cubic TiCrCo4 (#216) | MACE-MPA-0 (machine-learned potential) | lowest ω_opt(Γ) (< 0 if imaginary) 66.17 cm-1